r²SCAN gives interstitial C next to interstitial N in 4H-SiC (space group P63mc) (4H polytype, charge +1, on the Si site with 4 C at 1.89 to 1.90 Å and the C site with 4 Si at 1.88 to 1.90 Å) (remark: such values missed their lab check) a C 1s EB(defective) − EB(pristine) in the initial-state picture for an atom 0.8 Å from the defect centre of 1.65 eV, a C 1s EB(defective) − EB(pristine) in the initial-state picture for an atom 1.1 Å from the defect centre of 0.59 eV, a C 1s EB(defective) − EB(pristine) in the initial-state picture for an atom 2.6 Å from the defect centre of 0.35 eV, a mean initial-state C 1s binding energy shift of 2 atoms at 2.7 Å from the defect centre, relative to the pristine crystal of 0.32 eV, a mean initial-state C 1s binding energy shift of 2 atoms at 3.1 Å from the defect centre, relative to the pristine crystal of 0.69 eV and a C 1s EB(defective) − EB(pristine) in the initial-state picture for an atom 3.2 Å from the defect centre of 0.17 eV.